Computed values

Compound  Space group  System  Method  Result
InTaN2O  C2/m  at 6 gigapascals  DFT-PBEsol  volume 12 Å³/atom
MoSSe  -  sheet, +1% biaxial strain in its plane  DFT-PBEsol  theoretical smallest direct gap 1.525 eV